germanium-antimony-tellurium-selenium glass (11 at.% Ge, 11 at.% Sb, 12 at.% Te and 66 at.% Se) | r²SCAN (remark: a learned potential made the glass) | total dielectric constant (electronic + ionic): 16.4
Hf24.4Lu6.2Zr3.8O65.6 glass | r²SCAN (remark: a learned potential made the glass) | total dielectric constant (electronic + ionic): 19.5
Ti0.6Nb0.23La0.17O2.03 glass | r²SCAN (remark: a learned potential made the glass) | total dielectric constant (electronic + ionic): 28.5
La35.8Zr3.5O60.7 glass | r²SCAN (remark: a learned potential made the glass) | total dielectric constant (electronic + ionic): 26.2
amorphous Si72B22Ca6 oxide | r²SCAN (remark: a learned potential made the glass) | total dielectric constant (electronic + ionic): 4.16
arsenic-selenium-sulfur glass (40 at.% As, 12 at.% Se and 48 at.% S) | r²SCAN (remark: a learned potential made the glass) | total dielectric constant (electronic + ionic): 9.54
silver-germanium-sulfur glass (15 at.% Ag, 22 at.% Ge and 63 at.% S) | r²SCAN (remark: a learned potential made the glass) | total dielectric constant (electronic + ionic): 9.70
Ti30.6Pb4.2O65.3 glass | r²SCAN (remark: a learned potential made the glass) | total dielectric constant (electronic + ionic): 29.4